With r2SCAN meta-GGA, we obtain for PdSi(001)/Si(111) interface with C substituted for Si (areal density 1.3 × 10¹⁴ cm⁻²) (remark: another sort of site lies lower; an idealized interface; this method failed its lab check) an electron SBH of 0.54 eV and a p-type SBH of 0.24 eV.

With r2SCAN+rVV10 with HSE06 band edges, we obtain for bct In(001) on tetragonal BaS3(001) (remark: this method failed a lab check: a barrier's change between two metals on one substrate) an n-type barrier height of 0.76 eV and a p-type barrier height of 1.69 eV.

Calculations on 6H-SiC(000-1) contacted by Co2Si with r2SCAN with HSE06 band edges (remark: this method failed its lab check) yield an n-type barrier height of 1.26 eV and a p-type barrier height of 1.65 eV.

With r2SCAN+rVV10 with HSE06 band edges, we obtain for hexagonal TaSi2(0001) on trigonal HfS2(0001) (remark: this method failed a lab check: a barrier's change between two metals on one substrate) an n-type barrier height of 0.24 eV and a p-type barrier height of 1.61 eV.

Calculations on Pm-3m ScPt3(110) on F-43m AlP(110) with r2SCAN+rVV10 with HSE06 band edges (remark: this method failed a lab check: a barrier's change between two metals on one substrate) yield an n-type barrier height of 0.87 eV and a p-type barrier height of 1.40 eV.

Calculations on Si(001) contacted by Hf5Si3, with Ca segregated at the interface with r2SCAN with HSE06 band edges (remark: this method failed its lab check) yield an n-type barrier height of 0.24 eV and a p-type barrier height of 0.88 eV.

Calculations on AlGaN2(0001) contacted by MnSi with r2SCAN with HSE06 band edges (remark: this method failed its lab check) yield an n-type barrier height of 1.83 eV and a p-type barrier height of 2.35 eV.

Calculations on Ge(001) contacted by TiH2 with r2SCAN with HSE06 band edges (remark: this method failed its lab check) yield an n-type barrier height of 0.56 eV and a p-type barrier height of 0.09 eV.